When rhombohedral Rb$_{4}$PbBr$_{6}$ (space group No. 167) is calculated with r²SCAN+rVV10, the square root of the c-axis mean-square displacement (MSD) of Rb at 298 K is 0.169 Å, the rms thermal displacement of Rb atoms normal to the c axis at 298 K is 0.183 Å, the square root of the c-axis mean-square displacement (MSD) of Pb at 298 K is 0.133 Å, the rms thermal displacement of Pb atoms normal to the c axis at 298 K is 0.141 Å, the square root of the c-axis mean-square displacement (MSD) of Br at 298 K is 0.167 Å and the rms thermal displacement of Br atoms normal to the c axis at 298 K is 0.174 Å. When orthorhombic KNa$_{2}$BO$_{3}$ (space group No. 59) is calculated with r²SCAN, the u$_{rms}$(B) along a at 298 K is 0.094 Å, the RMS atomic displacement (B, b axis, 298 K) is 0.097 Å, the square root of the c-axis mean-square displacement (MSD) of B at 298 K is 0.094 Å, the u$_{rms}$(O) along a at 298 K is 0.103 Å, the RMS atomic displacement (O, b axis, 298 K) is 0.145 Å and the square root of the c-axis mean-square displacement (MSD) of O at 298 K is 0.105 Å. We ran r²SCAN+U on monoclinic SrMo$_{3}$O$_{6}$(PO$_{4}$)$_{2}$ (space group No. 11) and found that its u$_{rms}$(P) along a at 298 K is 0.079 Å, its RMS atomic displacement (P, b axis, 298 K) is 0.075 Å, its square root of the c-axis mean-square displacement (MSD) of P at 298 K is 0.069 Å, its u$_{rms}$(O) along a at 298 K is 0.107 Å, its RMS atomic displacement (O, b axis, 298 K) is 0.120 Å and its square root of the c-axis mean-square displacement (MSD) of O at 298 K is 0.102 Å. When tetragonal Ba$_{2}$CoGe$_{2}$O$_{7}$ (space group No. 113) is calculated with r²SCAN+U, the square root of the c-axis mean-square displacement (MSD) of O at 298 K is 0.095 Å and the rms thermal displacement of O atoms normal to the c axis at 298 K is 0.111 Å. When orthorhombic Cs$_{2}$Mn$_{3}$Se$_{4}$ (space group No. 72) is calculated with r²SCAN+rVV10, the u$_{rms}$(Se) along a at 298 K is 0.117 Å, the RMS atomic displacement (Se, b axis, 298 K) is 0.117 Å and the square root of the c-axis mean-square displacement (MSD) of Se at 298 K is 0.119 Å. When orthorhombic Ba2SiO4 (space group Pnma) is calculated with r²SCAN, the u$_{rms}$(Ba) along a at 298 K is 0.082 Å, the RMS atomic displacement (Ba, b axis, 298 K) is 0.098 Å, the square root of the c-axis mean-square displacement (MSD) of Ba at 298 K is 0.096 Å, the u$_{rms}$(Si) along a at 298 K is 0.071 Å, the RMS atomic displacement (Si, b axis, 298 K) is 0.075 Å and the square root of the c-axis mean-square displacement (MSD) of Si at 298 K is 0.074 Å. When monoclinic ZnAu$_{2}$F$_{8}$ (space group No. 14) is calculated with r²SCAN, the u$_{rms}$(F) along a at 298 K is 0.133 Å, the RMS atomic displacement (F, b axis, 298 K) is 0.162 Å and the square root of the c-axis mean-square displacement (MSD) of F at 298 K is 0.131 Å. We ran r²SCAN on trigonal KLaFe(CN)$_{6}$ (space group No. 163) and found that its square root of the c-axis mean-square displacement (MSD) of C at 298 K is 0.132 Å, its rms thermal displacement of C atoms normal to the c axis at 298 K is 0.139 Å, its square root of the c-axis mean-square displacement (MSD) of N at 298 K is 0.180 Å and its rms thermal displacement of N atoms normal to the c axis at 298 K is 0.171 Å. When orthorhombic Ba(NH$_{3}$)(BH$_{4}$)$_{2}$ (space group No. 62) is calculated with r²SCAN, the u$_{rms}$(N) along a at 298 K is 0.163 Å, the RMS atomic displacement (N, b axis, 298 K) is 0.208 Å, the square root of the c-axis mean-square displacement (MSD) of N at 298 K is 0.183 Å, the u$_{rms}$(H) along a at 298 K is 0.242 Å, the RMS atomic displacement (H, b axis, 298 K) is 0.279 Å and the square root of the c-axis mean-square displacement (MSD) of H at 298 K is 0.266 Å. When hexagonal LiHoGe (space group No. 189) is calculated with r²SCAN, the square root of the c-axis mean-square displacement (MSD) of Li at 298 K is 0.105 Å, the rms thermal displacement of Li atoms normal to the c axis at 298 K is 0.112 Å, the square root of the c-axis mean-square displacement (MSD) of Ho at 298 K is 0.079 Å, the rms thermal displacement of Ho atoms normal to the c axis at 298 K is 0.083 Å, the square root of the c-axis mean-square displacement (MSD) of Ge at 298 K is 0.074 Å and the rms thermal displacement of Ge atoms normal to the c axis at 298 K is 0.085 Å. We ran r²SCAN on trigonal Ba$_{3}$Sc$_{2}$WO$_{9}$ (space group No. 164) and found that its square root of the c-axis mean-square displacement (MSD) of O at 298 K is 0.088 Å and its rms thermal displacement of O atoms normal to the c axis at 298 K is 0.087 Å. When CaVF5 (space group C2/c) is calculated with r²SCAN+U, the u$_{rms}$(F) along a at 298 K is 0.143 Å, the RMS atomic displacement (F, b axis, 298 K) is 0.135 Å and the square root of the c-axis mean-square displacement (MSD) of F at 298 K is 0.145 Å. When monoclinic LiLa$_{2}$NbO$_{6}$ (space group No. 14) is calculated with r²SCAN, the u$_{rms}$(Nb) along a at 298 K is 0.069 Å, the RMS atomic displacement (Nb, b axis, 298 K) is 0.071 Å, the square root of the c-axis mean-square displacement (MSD) of Nb at 298 K is 0.068 Å, the u$_{rms}$(O) along a at 298 K is 0.091 Å, the RMS atomic displacement (O, b axis, 298 K) is 0.093 Å and the square root of the c-axis mean-square displacement (MSD) of O at 298 K is 0.091 Å. When tetragonal BeCdSi$_{2}$P$_{4}$ (space group No. 82) is calculated with r²SCAN, the square root of the c-axis mean-square displacement (MSD) of P at 298 K is 0.078 Å and the rms thermal displacement of P atoms normal to the c axis at 298 K is 0.078 Å. We ran r²SCAN+U on triclinic Ca$_{3}$Mg$_{2}$Fe(CO$_{3}$)$_{6}$ (space group No. 2) and found that its u$_{rms}$(O) along a at 298 K is 0.093 Å, its RMS atomic displacement (O, b axis, 298 K) is 0.110 Å and its square root of the c-axis mean-square displacement (MSD) of O at 298 K is 0.098 Å. We ran r²SCAN on orthorhombic NaBaP$_{3}$O$_{9}$ (space group No. 19) and found that its u$_{rms}$(Na) along a at 298 K is 0.133 Å, its RMS atomic displacement (Na, b axis, 298 K) is 0.145 Å, its square root of the c-axis mean-square displacement (MSD) of Na at 298 K is 0.106 Å, its u$_{rms}$(Ba) along a at 298 K is 0.105 Å, its RMS atomic displacement (Ba, b axis, 298 K) is 0.097 Å and its square root of the c-axis mean-square displacement (MSD) of Ba at 298 K is 0.096 Å. When triclinic YPSe$_{3}$S (space group No. 2) is calculated with r²SCAN+rVV10, the u$_{rms}$(Y) along a at 298 K is 0.105 Å, the RMS atomic displacement (Y, b axis, 298 K) is 0.121 Å, the square root of the c-axis mean-square displacement (MSD) of Y at 298 K is 0.141 Å, the u$_{rms}$(P) along a at 298 K is 0.104 Å, the RMS atomic displacement (P, b axis, 298 K) is 0.108 Å and the square root of the c-axis mean-square displacement (MSD) of P at 298 K is 0.130 Å. We ran r²SCAN+U on La2TiVO6 (space group P21/c) and found that its u$_{rms}$(V) along a at 298 K is 0.058 Å, its RMS atomic displacement (V, b axis, 298 K) is 0.059 Å, its square root of the c-axis mean-square displacement (MSD) of V at 298 K is 0.058 Å, its u$_{rms}$(O) along a at 298 K is 0.081 Å, its RMS atomic displacement (O, b axis, 298 K) is 0.085 Å and its square root of the c-axis mean-square displacement (MSD) of O at 298 K is 0.082 Å. When monoclinic LaAgTe$_{2}$ (space group No. 14) is calculated with r²SCAN+rVV10, the u$_{rms}$(Ag) along a at 298 K is 0.135 Å, the RMS atomic displacement (Ag, b axis, 298 K) is 0.140 Å, the square root of the c-axis mean-square displacement (MSD) of Ag at 298 K is 0.139 Å, the u$_{rms}$(La) along a at 298 K is 0.114 Å, the RMS atomic displacement (La, b axis, 298 K) is 0.098 Å and the square root of the c-axis mean-square displacement (MSD) of La at 298 K is 0.104 Å. We ran r²SCAN+rVV10 on monoclinic SrSnS$_{2}$ (space group No. 14) and found that its u$_{rms}$(Sr) along a at 298 K is 0.127 Å, its RMS atomic displacement (Sr, b axis, 298 K) is 0.105 Å, its square root of the c-axis mean-square displacement (MSD) of Sr at 298 K is 0.101 Å, its u$_{rms}$(Sn) along a at 298 K is 0.105 Å, its RMS atomic displacement (Sn, b axis, 298 K) is 0.119 Å and its square root of the c-axis mean-square displacement (MSD) of Sn at 298 K is 0.117 Å. We ran r²SCAN+U on rhombohedral Zn$_{2}$FeAl$_{3}$O$_{8}$ (space group No. 166) and found that its square root of the c-axis mean-square displacement (MSD) of Zn at 298 K is 0.067 Å, its rms thermal displacement of Zn atoms normal to the c axis at 298 K is 0.066 Å, its square root of the c-axis mean-square displacement (MSD) of Fe at 298 K is 0.051 Å, its rms thermal displacement of Fe atoms normal to the c axis at 298 K is 0.066 Å, its square root of the c-axis mean-square displacement (MSD) of Al at 298 K is 0.061 Å and its rms thermal displacement of Al atoms normal to the c axis at 298 K is 0.058 Å. When tetragonal Rh$_{2}$UO$_{6}$ (space group No. 136) is calculated with r²SCAN, the square root of the c-axis mean-square displacement (MSD) of Rh at 298 K is 0.052 Å, the rms thermal displacement of Rh atoms normal to the c axis at 298 K is 0.055 Å, the square root of the c-axis mean-square displacement (MSD) of U at 298 K is 0.051 Å, the rms thermal displacement of U atoms normal to the c axis at 298 K is 0.056 Å, the square root of the c-axis mean-square displacement (MSD) of O at 298 K is 0.069 Å and the rms thermal displacement of O atoms normal to the c axis at 298 K is 0.085 Å. We ran r²SCAN+rVV10 on orthorhombic BaLaCuS$_{3}$ (space group No. 62) and found that its u$_{rms}$(Ba) along a at 298 K is 0.109 Å, its RMS atomic displacement (Ba, b axis, 298 K) is 0.085 Å, its square root of the c-axis mean-square displacement (MSD) of Ba at 298 K is 0.097 Å, its u$_{rms}$(La) along a at 298 K is 0.080 Å, its RMS atomic displacement (La, b axis, 298 K) is 0.076 Å and its square root of the c-axis mean-square displacement (MSD) of La at 298 K is 0.103 Å. We ran r²SCAN on tetragonal RbReO$_{4}$ (space group No. 88) and found that its square root of the c-axis mean-square displacement (MSD) of Rb at 298 K is 0.143 Å, its rms thermal displacement of Rb atoms normal to the c axis at 298 K is 0.154 Å, its square root of the c-axis mean-square displacement (MSD) of Re at 298 K is 0.140 Å, its rms thermal displacement of Re atoms normal to the c axis at 298 K is 0.132 Å, its square root of the c-axis mean-square displacement (MSD) of O at 298 K is 0.173 Å and its rms thermal displacement of O atoms normal to the c axis at 298 K is 0.171 Å.